monoclinic ZrO2, Al–Cl complex (Al_Zr–Cl_O), q = -1, S = 1/2, 3-fold coordinated O site with a mean Zr–O distance of 2.09 Å, approximate C1 symmetry by DFT-HSE06 → net unpaired spin on all aluminum atoms combined 0.00 electrons, net unpaired spin on all chlorine atoms combined 0.01 electrons, net unpaired spin on all oxygen atoms combined 0.29 electrons, net unpaired spin on all zirconium atoms combined 0.70 electrons
wurtzite AlN, Mg–vacancy complex (Mg_Al–V_N), charge state -1, total spin 1/2, point group approx. Cs by DFT-HSE06 → net unpaired spin on all aluminum atoms combined 0.66 electrons, net unpaired spin on all magnesium atoms combined 0.06 electrons, net unpaired spin on all nitrogen atoms combined 0.28 electrons
h-BN, Al–Al complex (Al_B–Al_B), in the +1 charge state with spin 1/2, roughly C2 point symmetry, at the measured lattice by DD-PBE0 on HSE06 geometries → net unpaired spin on all aluminum atoms combined 0.00 electrons, net unpaired spin on all boron atoms combined 0.01 electrons, net unpaired spin on all nitrogen atoms combined 0.98 electrons
alpha-Al2O3, Cl–F complex (Cl_O–F_O), spin-1/2 center with charge +1 and roughly C1 symmetry by PBEsol on HSE06 geometries (remark: this charge is never the stable one) → net unpaired spin on all aluminum atoms combined 0.51 electrons, net unpaired spin on all chlorine atoms combined 0.03 electrons, net unpaired spin on all fluorine atoms combined 0.14 electrons, net unpaired spin on all oxygen atoms combined 0.33 electrons
HfO2 (Pca21), Al on Hf's site next to N on O's site, charge +3, spin 1/2, on the O site with 3 Hf at a mean 2.10 Å, about C1 symmetry by DD-PBE0 on HSE06 geometries (remark: the electron may be partly the host's own) → net unpaired spin on all aluminum atoms combined 0.02 electrons, net unpaired spin on all hafnium atoms combined 0.02 electrons, net unpaired spin on all nitrogen atoms combined 0.57 electrons, net unpaired spin on all oxygen atoms combined 0.39 electrons
rutile TiO2, Al–Mg complex (Al_Ti–Mg_Ti), spin-1/2 center with charge 0 and roughly C1 symmetry by PBEsol on HSE06 geometries (remark: a lower, rearranged state exists) → net unpaired spin on all aluminum atoms combined 0.00 electrons, net unpaired spin on all magnesium atoms combined 0.01 electrons, net unpaired spin on all oxygen atoms combined 1.02 electrons, net unpaired spin on all titanium atoms combined -0.02 electrons
alpha-quartz GeO2, Al–N complex (Al_Ge–N_O), spin-1 center in the 0 charge state, symmetry close to C1 by r2SCAN on HSE06 geometries → net unpaired spin on all aluminum atoms combined -0.01 electrons, net unpaired spin on all germanium atoms combined 0.00 electrons, net unpaired spin on all nitrogen atoms combined 1.80 electrons, net unpaired spin on all oxygen atoms combined 0.21 electrons
rutile SnO2, Al–Al complex (Al_Sn–Al_Sn), charge state -1, total spin 1/2, point group approx. Cs by DD-PBE0 on HSE06 geometries → net unpaired spin on all aluminum atoms combined -0.01 electrons, net unpaired spin on all oxygen atoms combined 1.02 electrons, net unpaired spin on all tin atoms combined -0.01 electrons
hexagonal La2O3 (P-3m1), Al–Y complex (Al_La–Y_La), charge state -1, total spin 1/2, point group approx. Cs by PBEsol on HSE06 geometries → net unpaired spin on all aluminum atoms combined 0.00 electrons, net unpaired spin on all lanthanum atoms combined 0.47 electrons, net unpaired spin on all oxygen atoms combined 0.42 electrons, net unpaired spin on all yttrium atoms combined 0.10 electrons